Calculated properties

When Li$_{2}$TeO$_{4}$ (C2/c) (element: Li, temperature: 600, vacancies: 2) is calculated with PET-MAD corrected by r2SCAN, by classical dynamics, the logarithm of the lithium ion conductivity (or its upper limit) at 600 K with 2% vacancies on the lithium sublattice is -0.99 log₁₀ of S/cm and the E$_{a}$ for Li diffusion (2% Li-site vacancies, DFT-corrected MLIP-MD) is 0.35 eV.